Computed values

Q: What does r²SCAN+D3(BJ)-ATM give for a two-dimensional crystal of 3R-WS2 (space group R3m) (number of layers: 5)?
A: The calculated direct gap Eg,dir is 1.754 eV.
In experiments on bulk WS2 (3R, R3m), the smallest direct gap is 2.06 eV (77 K, A exciton transition energy, exciton binding not added).

Task: estimate the GGA-PBEsol result for the (100) facet of tetragonal RuNi2Si6 (space group I4/mmm) (slab thickness = 3.9 Å).
Answer: E_vac − EF 4.54 eV

Q: What does GGA-PBE give for rhombohedral TlSbPBr (space group R3m)?
A: The DOS within ~0.2 eV of EF is 0.117 states/eV per atom.

Task: estimate the LDA result for a neutral interstitial hydrogen atom (H_i) in face-centered cubic Ir (36-atom supercell, referenced to the pure elements) (remark: doubtful: it includes the strain energy of another functional's geometry).
Answer: energy of formation 0.26 eV